{"compound": "Nb4NiGa", "space_group": "P4/mcc", "method": "DFT-r2SCAN", "density of states at the Fermi energy [per eV per atom]": 0.76}
{"compound": "RbP15", "space_group": "P-1", "method": "r²SCAN+rVV10", "electron effective mass along an axis tilted 17 degrees from [1−10] [m_e]": 0.63, "electron effective mass along an axis tilted 18 degrees from [111] [m_e]": 1.5, "electron effective mass along an axis tilted 15 degrees from [11−1] [m_e]": 1.9}
{"compound": "MgPdF6", "space_group": "P-31c", "method": "DFT-r2SCAN", "hull distance [meV/atom]": 8, "crystal binding energy relative to isolated atoms [eV per atom]": 3.74, "theoretical density [g cm⁻³]": 4.33, "measured": "MgPdF6 (LiSbF6 type, R-3): density = 4.21 g/cm³ (X-ray)"}
{"compound": "Ba6IrPt2", "space_group": "R-3", "method": "DFT-r2SCAN", "CIELAB lightness L*": 67, "a* value": 2, "CIELAB b*": 11, "CIELAB chroma": 11}
{"compound": "Ta3Mn7FeAl", "space_group": "P3m1", "method": "DFT-r2SCAN", "modulus of elasticity in shear [GPa]": 100, "modulus of elasticity [GPa]": 241, "Poisson's ratio": 0.20, "theoretical density [g cm⁻³]": 10.3, "inverse volume compressibility [GPa]": 133, "elastic anisotropy (universal index)": 0.05}
{"compound": "SrAg2GeSe2S2", "space_group": "C2", "method": "DFT-r2SCAN", "hull distance [meV/atom]": 7, "crystal binding energy relative to isolated atoms [eV per atom]": 3.63, "theoretical density [g cm⁻³]": 5.13}
{"compound": "BaCaBi", "space_group": "I4/mmm", "method": "r²SCAN+rVV10", "shortest Ca–Bi bond length [Å]": 3.42, "shortest Ba–Bi bond length [Å]": 3.67}
{"compound": "Mg6AuZn5", "space_group": "P2/m", "method": "DFT-r2SCAN", "average QTAIM atomic volume of Mg [Å³]": 6.2, "average QTAIM atomic volume of Au [Å³]": 34.8, "average QTAIM atomic volume of Zn [Å³]": 27.2}
{"compound": "AgAs2Br", "space_group": "P3m1", "method": "r²SCAN+rVV10", "average volume per atom [Å³ per atom]": 24.4}
{"compound": "ScCu2Ge2", "space_group": "P4/nmm", "method": "DFT-r2SCAN", "Im ε_inter at ħω = 3 eV": 12, "Im ε_inter at ħω = 5 eV": 9.2}
{"compound": "Sr2GaGeN", "space_group": "P2_1/m", "method": "DFT-r2SCAN", "average QTAIM atomic volume of Sr [Å³]": 19.8, "average QTAIM atomic volume of Ga [Å³]": 19.5, "average QTAIM atomic volume of Ge [Å³]": 37.9, "average QTAIM atomic volume of N [Å³]": 19.7}
{"compound": "CuAsO2", "space_group": "P-1", "method": "r²SCAN+rVV10", "valence band DOS mass [m_e]": 4.1, "effective density of states for holes at T = 300 K [cm⁻³]": 2.1e+20, "energy separation between the two highest valence bands [eV]": 0.83}
{"compound": "K2Ag2HfTe4", "space_group": "C222", "method": "r²SCAN with spin–orbit coupling", "hole-band spin splitting [meV]": 10, "coefficient α of the SOC-induced valence-band spin splitting [eV Å]": 0.19, "spin-orbit-induced spin splitting in the conduction band [meV]": 6, "k-linear conduction-band spin-splitting coefficient [eV Å]": 0.23}
{"compound": "FeRuP4", "space_group": "P2/m", "method": "DFT-r2SCAN", "hull distance [meV/atom]": 22, "crystal binding energy relative to isolated atoms [eV per atom]": 4.62, "theoretical density [g cm⁻³]": 5.70}
{"compound": "Pd3Ga", "space_group": "I4/mcm", "method": "DFT-r2SCAN", "CIELAB lightness L*": 82, "a* value": -3, "CIELAB b*": 4, "CIELAB chroma": 5}
{"compound": "TiCoSi", "space_group": "P-62m", "method": "DFT-r2SCAN", "number of 3d electrons per titanium atom in filled states": 3.0, "titanium 3d band centre (filled states only, Fermi level at zero) [eV]": -2.58, "number of 3d electrons per cobalt atom in filled states": 7.9, "cobalt 3d band centre (filled states only, Fermi level at zero) [eV]": -2.57, "number of 3p electrons per silicon atom in filled states": 3.1, "silicon 3p band centre (filled states only, Fermi level at zero) [eV]": -4.18}